Calculated properties

Q: What does r²SCAN+rVV10 give for a loss peak (mostly the Si-H stretch of SiH bonded to Ge and two Si) in the infrared difference spectrum (after less before, reacting groups only, field normal to the surface, 20 cm-1 line width) of the step SiH2Cl* → SiH* + HCl(g) (at two bonded surface atoms (Ge-SiH2Cl and Ge-H)) on otherwise H-covered Si(110) (1.3 nm² cell) (remark: the product may have lower forms)?
A: The ω_harm is 2167 cm⁻¹.

Q: What does r²SCAN give for substitutional nitrogen on the oxygen site complexed with substitutional gallium on the indium site in bixbyite In2O3 [Ia-3] (charge -1, on the In site with 6 O at 2.18 Å, atom: Ga with 1 N at 1.98 Å and 5 O at 2.09 to 2.11 Å, part of the defect)?
A: The ground-state q_Bader(Ga) is 1.89 e.

Task: estimate the LAK on r²SCAN geometries result for an In atom (neighbours O at 2.12, 2.14, 2.21 and 2.31 Å; H at 1.80 Å; nearest metal In at 3.14 Å; 1.8 Å from the defect) at an O vacancy holding one H (charge -1; as H on metal; the missing O was bonded to 2 In and 2 Zn; nearest metals In at 2.0 Å, Zn at 2.0 Å, In at 2.5 Å, Zn at 2.8 Å and Ga at 3.6 Å) in InGaZnO4 in the amorphous state (remark: such values missed their lab check, which had only other elements; a learned potential made the glass; it may ionize in a larger cell; metals trap two of the electrons, and in HSE06 such forms are almost never as stable as charge +1).
Answer: ¹¹⁵In quadrupole coupling C_Q (eQV_zz/h) -298 MHz and asymmetry ηQ of the quadrupole coupling tensor 0.82

Q: What does ωB97M-V without VV10//ωB97X-D3(BJ) give for gaseous Cu(acac)2 (name: bis(acetylacetonato)copper) (remark: not checked against measurements)?
A: The mean electronic polarisability at zero frequency is 25.3 Å3.

Task: estimate the r²SCAN-D4/SMD//B3LYP-D4 result for the wet chemical oxidation of the Si-Ge bond in SiGe (cluster model SiH2F-GeH3) by HO2⁻ in water (3 further explicit waters, etchant at 1 mol/L, multistep oxidation) (remark: this method missed its lab check; the change with temperature is unreliable; another path, with a much lower barrier, may be taken instead; ωB97M-V's barriers for Ge and SiGe are far above those from measured etch rates).
Answer: common logarithm of the transition-state theory (TST) rate per bond per second in 1 molar etchant at 80 °C 8.3

Q: What does transition-state theory on r²SCAN+rVV10 give for MoF6 adsorbed on a full inhibitor layer of (dimethylamino)trimethylsilane (bound by SiMe3(NMe2) + H* → SiC3H9* + C2H7N; 2.8 per nm²), less one molecule per cell, on amorphous SiO2 with 4.1 OH per 100 Å² of surface (1.45 nm² cell) (remark: not checked against measurements; one patch of a glass that a learned potential made; the slab has a lower form; with estimated vibrations)?
A: The decadic logarithm of the molecular desorption rate constant in s⁻¹ at 250 °C is 12.7.

Task: estimate the PBEsol result for an atomic H adsorbate on the (111)-oriented surface of Cu [Fm-3m] (unreconstructed, with the A step (close-packed, with a square microfacet), on the vicinal (557) surface with terraces 12.4 Å wide, one H per 7.6 Å of step, with H at the step, in an hcp hollow, bonded to 2 Cu of the terrace and 1 Cu of the step's foot) (remark: not checked against measurements).
Answer: energy relative to the most stable terrace site 0.05 eV

Task: estimate the r²SCAN+rVV10 result for P21/c HfO2 with 6.25% of the cations replaced by B, charge-balanced by O vacancies at 1.56% site concentration (stress-free, one quasi-random Hf30B2O63 cell).
Answer: monoclinic cell angle 99.3 ° and cell volume per cation 34.25 Å3

Q: What does r²SCAN+rVV10//rev-vdW-DF2 give for Ni(iPr-amd)2 adsorbed on Si-terminated NiSi2(111) (iPr-amd: N,N'-diisopropylacetamidinate) (remark: the same calculation in rev-vdW-DF2 missed its lab check)?
A: The E_ads (negative if bound) is -3.35 eV and the formation energy taking Ni(s), CH4(g), NH3(g) and H2(g) as the reference states is 13.49 eV.

Q: What does LAK on r²SCAN geometries give for an In atom (bonded to 6 O at 2.13 to 2.38 Å) in amorphous In-Ga-Zn oxide (In:Ga:Zn = 3:1:2) (defect-free, quenched sample 3) (remark: such values missed their lab check, which had only other elements; a learned potential made the glass)?
A: The ¹¹⁵In quadrupole coupling C_Q (eQV_zz/h) is -96 MHz.

Q: What does ωB97M-V//ωB97X-D3(BJ) give for the gas-phase dissociative ionization e⁻ + NbCl3 → NbCl2 + Cl⁺ + 2 e⁻ (remark: not checked against measurements)?
A: The thermochemical reaction threshold ΔE(0 K) is 17.30 eV.

Task: estimate the r²SCAN+rVV10 result for polar orthorhombic (Pca21) ZrO2 with Ce on 6.25% of the cation sites ((111) film at 0% biaxial strain, one quasi-random Zr30Ce2O64 cell, uniform polarization reversal with the polar and spacer layers swapping roles).
Answer: volume per cation at the transition state 34.40 Å3 and theoretical bandgap (at the transition state) 2.6 eV

Task: estimate the optB88-vdW//rev-vdW-DF2 result for the CCCCC* fragmentation step giving CCC* + C2* on an IrAl(110) slab with an Al/Ir mixed termination (remark: the same calculation in rev-vdW-DF2 missed its lab check).
Answer: ETS − EIS, with the adsorbed reactant as initial state 1.25 eV

Q: What does BEEF-vdW on rescaled rev-vdW-DF2 geometries give for substitutional O on one Al site 1.1 Å below the Al-terminated Al3Ta(110) surface (O relaxes off the site) (remark: the same calculation in rev-vdW-DF2 missed its lab check on pure metals; metastable, as a structure with a displaced host atom lies lower)?
A: The O-for-Al substitutional energy with μ(O) = E(H2O, gas) − E(H2, gas) and μ(Al) = E(solid Al) per atom is 1.10 eV and the segregation energy relative to the equivalent site 4.0 Å below the surface (negative if this site is favored) is -1.15 eV.

Q: What does r²SCAN+rVV10//rev-vdW-DF2 give for Mo(C6H6)2 (g) + 6 CH3CH2OH (g) = Mo (s) + 6 CH3CHO (g) + 6 C2H4 (g) (remark: this method missed its lab check, putting depositions too far uphill)?
A: The electronic reaction energy ΔEr is 5.85 eV, the ΔG_rxn (200 °C, each gas at 1 bar) is 0.67 eV, the ΔG_rxn (300 °C, each gas at 1 bar) is -0.25 eV and the ΔG_rxn (400 °C, each gas at 1 bar) is -1.16 eV.

Task: estimate the optB88-vdW//PBE0-D3(BJ) result for the gas-phase reaction CH3F → CH3 + F (remark: not checked against measurements).
Answer: reaction enthalpy at 298 K 474.7 kJ/mol

Task: estimate the rev-vdW-DF2//r²SCAN+rVV10 result for the reaction O-H* + MoO2Cl2 → O-MoO2Cl* + HCl (first ligand exchange) on hydroxylated monoclinic HfO2(001), with 7.6 bridging OH per nm² (1.06 nm² cell) (remark: r2SCAN+rVV10 missed its lab check on barriers; a lower path may exist).
Answer: activation barrier from the adsorbed state 1.64 eV, ETS relative to separated reactants -0.02 eV and activation energy of the reverse reaction starting from the adsorbed products 1.50 eV

Task: estimate the ωB97X-D3(BJ) result for gaseous Sr(C5Me5)2⁺ (doublet, cation of: bis(pentamethylcyclopentadienyl)strontium).
Answer: shortest Sr–C bond length (central atom to ligand) 2.661 Å, longest Sr(center)–C(ligand) distance 2.929 Å and C5Me5-Sr-C5Me5 angle 143 degrees

Q: What does transition-state theory on ωB97M-V//r²SCAN+rVV10 give for the reaction O-H* + SiH4 → O-SiH3* + H2 (first ligand exchange) on hydroxyl-covered α-Al2O3(0001) surface bearing 15.3 bridging OH groups nm⁻² (1.37 nm² cell) (remark: r2SCAN+rVV10 missed its lab check on barriers)?
A: The base-10 logarithm of the per-site rate (s⁻¹, per free site) of barrier crossing from the gas at 1 Torr and 100 °C is -16.6, the base-10 logarithm of the per-site rate (s⁻¹, per free site) of barrier crossing from the gas at 1 Torr and 200 °C is -12.7, the base-10 logarithm of the per-site rate (s⁻¹, per free site) of barrier crossing from the gas at 1 Torr and 300 °C is -10.1, the base-10 logarithm of the per-site rate (s⁻¹, per free site) of barrier crossing from the gas at 1 Torr and 400 °C is -8.2, the base-10 logarithm of the rate constant (s⁻¹) at 100 °C, with the adsorbed state as the initial state is -10.8 and the base-10 logarithm of the rate constant (s⁻¹) at 200 °C, with the adsorbed state as the initial state is -6.2.

Q: What does PBEsol give for substitutional phosphorus on the oxygen site in wurtzite ZnO [P63mc] (neutral, 1 unpaired electron)?
A: The P–Zn distance to the 3 nearest Zn neighbors is 2.22 Å and the separation between phosphorus and its 4th closest neighboring zinc atom is 2.25 Å.

Q: What does LDA give for wurtzite AlN with Ca on 25% of the cation sites and Zr on 25% of the cation sites (stress-free, one quasi-random Al24Ca12Zr12N48 cell, single domain) (remark: the same calculation in r2SCAN+rVV10 missed its lab check)?
A: The piezoelectric strain coefficient d33 is 59.4 pm/V, the piezoelectric strain coefficient d31 is -19.7 pm/V, the piezoelectric strain coefficient d15 is -4.0 pm/V and the d33,f (clamped film, along c) is 25.89 pm/V.

Task: estimate the HSE06 result for the arsenic interstitial in h-BN [P63/mmc] (remark: a lower state may be missing; the host's gap may be too narrow; this method missed its lab check).
Answer: trap level Et − Ev (1−/2−) 4.99 eV and trap depth Ec − Et (1−/2−) 0.52 eV

Task: estimate the r²SCAN+rVV10 result for layered hexagonal (held flat) GaN with La on 16.7% of the cation sites (clamped to the wurtzite phase's (0001) plane at -3% biaxial strain, one quasi-random Ga40La8N48 cell) (remark: not checked against measurements).
Answer: relative energy with respect to the wurtzite film 434.1 meV per formula unit

Q: What does RPBE give for interstitial O at the coincidence interface of Al3Sc(111) with Si-terminated 3C-SiC(111) (one solute atom per 1.16 nm², matched at 4:13 surface cells, rotated by 13.9°, SiC strained by 4.1% and 4.1%) (remark: the same calculation in r2SCAN missed its lab check; an idealized interface, with no sites tried inside the SiC; the conductor would break within itself first; includes a transfer of charge that parted faces wouldn't have)?
A: The Δ(2γ_int) per solute atom in the Rice-Wang model, solute on the SiC fracture surface (negative = embrittling) is 0.57 eV.